DFT results

- Ir<sub>4</sub>La<sub>2</sub>Ge<sub>3</sub>As (P-4m2, no. 115), Ir-193 Moessbauer spectrometry: r2SCAN average Mössbauer isomer shift (IS) referenced to iridium metal -0.02 mm/s
- Co<sub>3</sub>MnAs<sub>4</sub> (P2/m, no. 10): r2SCAN total magnetic moment per atom 0.72 Bohr magnetons per atom
- Sr3Pt2Bi3 (Cmcm): r2SCAN+rVV10 ħω_p (intraband, unscreened) 2.49 eV, unscreened plasma energy (minimum over polarisation directions) 2.11 eV, lowest plasmon energy ħω_pl 12.14 eV, opaque-surface solar absorptance α<sub>sol</sub> 56 %, VLT (10 nm film) 34 %, spectral width of the hyperbolic regime 0.00 eV
- SnZnAg (I4/mmm, no. 139): r2SCAN spectral width of the hyperbolic regime 0.00 eV, average interband contribution to Im(ε) in the 800–2500 nm range 50